Computed values

Compound & Symmetry & Case & Functional & Result \\
\hline
VPt₃S₄Se₄ & Pm, #6 & - & rVV10 & calculated band gap 0.0 eV \\
Hf2PtPb & P4/mmm & - & r²SCAN & density ρ 15.80 g/cm3; average nearest-neighbor distance ⟨d_NN⟩ 3.036 Å; average nearest-neighbor distance around Hf (CN = 12) 3.044 Å; average nearest-neighbor distance around Pt (CN = 12) 3.044 Å \\
YScIn₂N₄ & P4mm, #99 & - & r²SCAN & electron effective mass m* 0.34 mₑ \\
SiC (carborundum) & P3, #143 & - & r²SCAN & lattice parameter a 8.144 Å; c-axis length 12.59 Å \\
RbCuCl3 & C2/c & neutral Li interstitial, 40-atom cell & r²SCAN & total magnetization of the cell 7 μB; largest atomic spin magnetic moment 0.576 μB \\
Ca₂VO₃ & C2/m, #12 & - & HSE06 & calculated largest spacing between adjacent energy levels near the Fermi level 2.829 eV; calculated electronic gap between occupied and empty levels 2.829 eV; largest atomic spin magnetic moment 2.378 μB \\
chalcopyrite CGSe & - & Ti dopant on a Ga site, 1-in-8 replacement & r²SCAN+D3(BJ)-ATM & ΔE_sub -0.7 eV \\
Ba2AlGa3O8 & P3 & - & SevenNet-0+D3(BJ) (machine-learned potential) & E_form -2.5 eV atom⁻¹ \\